First-principles data

When Sn₂In in #12 is calculated with PBEsol, the E_f is -0.01 eV/atom.
We ran RPA@r2SCAN on AgNa₂Cl₃ in #71 and found that its E_f is -1.63 eV/atom.
We ran WC on CuNi₄Ta in #216 (remark: doubtful: it includes the strain energy of another functional's geometry) and found that its E_f is -0.24 eV/atom.
When WRbCsF₆ in #156 is calculated with LDA (remark: doubtful: it includes the strain energy of another functional's geometry), the E_f is -2.75 eV/atom.
We ran MS1 on RhRbSe₂ in #160 and found that its E_f is -0.76 eV/atom.
When InCa₂KBr₆ in #146 is calculated with PET-MAD-S 1.6 (machine-learned potential), the E_f is -2.04 eV/atom.
When β-cristobalite SiO2 in I-42d is calculated with RPA@r2SCAN, the E_f is -3.04 eV/atom. When SiO2 (cristobalite) is measured, the formation enthalpy is -909.5 kJ/mol, or -3.142 eV/atom (298 K, marked uncertain).
When ordered Sr₀.₅Ca₀.₅O in #141 is calculated with optB88-vdW, the E_f is -3.29 eV/atom.
When CuCo₂VTa₂ in #12 is calculated with rVV10 (remark: doubtful: it includes the strain energy of another functional's geometry), the E_f is -0.12 eV/atom.
When ordered Na₀.₅Li₀.₅SrCl₃ in #146 is calculated with PBEsol, the E_f is -2.25 eV/atom.
When ordered Zr₁.₅Ti₀.₅NbN₃ in #12 is calculated with r²SCAN, the E_f is -1.65 eV/atom.
We ran PET-OMAD-S (machine-learned potential) on WAl in P4/nmm and found that its E_f is -0.09 eV/atom.
When Tl₄O₄ClFI₂ in #42 is calculated with r2SCAN+rVV10, the E_f is -0.89 eV/atom.
We ran SevenNet-l3i5 (machine-learned potential) on Ni₂AuAgSr₂Si₄ in #21 and found that its E_f is -0.41 eV/atom.
We ran PBEsol on LuInO2F2 in Pc and found that its E_f is -2.91 eV/atom.
We ran r2SCAN+SOC on AlAuInCa in #36 and found that its E_f is -0.64 eV/atom.
We ran PBEsol on Li4Si2SeS5 in P1 and found that its E_f is -1.05 eV/atom.
When VSn2I6 in C2/m is calculated with r²SCAN (remark: doubtful: it includes the strain energy of another functional's geometry), the E_f is -0.78 eV/atom.
When ordered Cs₁.₅Li₁.₅Sb in #166 is calculated with LDA, the E_f is -0.54 eV/atom.
When Al₆P₂As₃Sb in #115 is calculated with LDA, the E_f is -0.47 eV/atom.
When ordered Cd₂PdGa₀.₅Al₀.₅ in #187 is calculated with r²SCAN, the E_f is -0.35 eV/atom.
When Pt₆TiIn in #123 is calculated with r²SCAN, the E_f is -0.73 eV/atom.
We ran TM on IrTi₂Si₅ in #21 and found that its E_f is -0.66 eV/atom.
We ran r²SCAN on TiNb2Ga in P42/mmc and found that its E_f is -0.27 eV/atom.
We ran r2SCAN+rVV10 on SnPbS₂ in #26 and found that its E_f is -0.66 eV/atom.
When Nb5Ir in Cmmm is calculated with r2SCAN+SOC, the E_f is -0.28 eV/atom.
When Y5Ga in P4/mmm is calculated with HSE06 (remark: doubtful: it includes the strain energy of another functional's geometry), the E_f is -0.20 eV/atom.
When GaRh₂CaGe in #107 is calculated with optB86b-vdW, the E_f is -0.76 eV/atom.
We ran HSE06 on 2H β-CuCNS (remark: doubtful: it includes the strain energy of another functional's geometry) and found that its E_f is 0.10 eV/atom.
When PbCaTe₂ in #166 is calculated with LDA, the E_f is -1.00 eV/atom.
We ran PBEsol on SrMgAu2 in P4/mmm and found that its E_f is -0.61 eV/atom.
When AgNaBr₆ in #148 is calculated with r²SCAN, the E_f is -0.46 eV/atom.